DFT results

K3La2CeSe6 (space group C2/m, #12); r2SCAN+rVV10; average volume per atom 31.6 Å³ per atom
Mg<sub>2</sub>Au<sub>3</sub>Ga<sub>2</sub> (space group No. 12); r2SCAN; average volume per atom 18.7 Å³ per atom
YPd4Cu3 (space group P4/mmm); r2SCAN; average volume per atom 15.0 Å³ per atom
Pb<sub>2</sub>Pd(SeO<sub>3</sub>)<sub>2</sub>Cl<sub>2</sub> (space group No. 14); r2SCAN; average volume per atom 18.5 Å³ per atom
Na<sub>2</sub>Li<sub>2</sub>PdO<sub>4</sub> (space group No. 12); r2SCAN; average volume per atom 10.5 Å³ per atom
Ti<sub>4</sub>V<sub>3</sub>Ni<sub>5</sub> (space group No. 38); r2SCAN; average volume per atom 13.2 Å³ per atom
NbNiIrAl (space group No. 119); r2SCAN; average volume per atom 14.3 Å³ per atom
Li<sub>4</sub>CeSm<sub>3</sub>S<sub>8</sub> (space group No. 166); r2SCAN; average volume per atom 21.7 Å³ per atom
C8H8EuNO9 (space group P-1); r2SCAN+rVV10; average volume per atom 9.8 Å³ per atom
Zr<sub>4</sub>Ru<sub>7</sub>Ge<sub>6</sub> (space group No. 229); r2SCAN; average volume per atom 15.8 Å³ per atom
Y<sub>4</sub>Ru<sub>2</sub>Cu (space group No. 166); r2SCAN; average volume per atom 22.4 Å³ per atom
Ca<sub>3</sub>Zn<sub>3</sub>Al (space group No. 12); r2SCAN; average volume per atom 24.2 Å³ per atom